orthorhombic Pt6Ni5Fe in Immm, orthorhombic; r²SCAN; field gradient Vzz (Fe) -1.31 ×10²¹ V/m²; field gradient's asymmetry (Fe) 0.08
monoclinic GaInTl2I4 in P2/m, monoclinic; r2SCAN+rVV10; quadrupole coupling size (Ga) 0.776 MHz; highest NQR line (Ga) 0.396 MHz
tetragonal SnAu2Mg2 in P4/mbm, tetragonal; r²SCAN; mean Bader basin volume (Mg) 6.0 Å³; mean Bader basin volume (Au) 29.5 Å³; mean Bader basin volume (Sn) 26.6 Å³
monoclinic Al2Pd4Ba3 in C2/m, monoclinic; r²SCAN; elastic constant (C11) 64.9 GPa; elastic constant (C12) 39.7 GPa; elastic constant (C13) 30.2 GPa; elastic constant (C22) 89.9 GPa; elastic constant (C23) 35.5 GPa; elastic constant (C33) 58.4 GPa